According to ωB97X-D3(BJ), gaseous CaF⁺ (singlet, cation of: calcium monofluoride) has a zero-point energy of 0.042 eV and a harmonic wavenumber of 684 cm-1.
According to r2SCAN+rVV10, the reaction O-H* + Hf(MeCp)2Me(OMe) → O-Hf(MeCp)2(OMe)* + CH4 (Hf(MeCp)2Me(OMe) = methoxo(methyl)bis(methylcyclopentadienyl)hafnium) at a full inhibitor layer of bis(dimethylamino)dimethylsilane (bound by SiMe2(NMe2)2 + H* → SiC4H12N* + C2H7N; 1.7 per nm²) on amorphous HfO2 with 6.7 OH per nm² (1.19 nm² cell) (remark: not checked against measurements; a surface atom is drawn up, over an unknown barrier; an unconfirmed saddle; one patch of a glass that a learned potential made) has a transition-state energy (relative to the separated reactants) of 1.47 eV, an activation barrier (from the adsorbed state) of 2.17 eV and a shift of the transition-state energy by the inhibitor (inhibited less uninhibited surface, each at its best site) of 2.09 eV.
At the DFT (LDA) level, w-AlN:Sc with Sc at 27.1% of cation sites ((0001)-oriented film at 0% biaxial strain, single Al35Sc13N48 special quasirandom structure) (remark: the same calculation in r2SCAN+rVV10 missed its lab check) shows an electromechanical coupling kt² of 20.0 %.
At the rev-vdW-DF2 level, the reaction TaI* + H* → Ta* + HI* on Al-terminated Al3Ta(110) (remark: this method puts whole depositions too far uphill) shows a reaction energy (each species adsorbed separately) of 2.05 eV.